First-principles data

r²SCAN predicts that substitutional carbon on the oxygen site (C_O) in monoclinic hafnium dioxide (O sublattice position coordinated by 3 Hf atoms, mean separation 2.08 Å, total spin magnetization 1 μB (charge state +1), 0 μB (charge state 0), metastable state of the 0 defect) (remark: it has rearranged away from the named sites; one charge is never the lowest (negative U); the carrier changes its orbital on the way; such barriers missed their lab check, and real ones can be far lower) has a classical electron-capture energy barrier from the crossing of the configuration-coordinate curves, initial charge +1 of 0.21 eV and a nonradiative electron capture barrier in the Marcus approximation, charge state +1 before capture of 0.07 eV.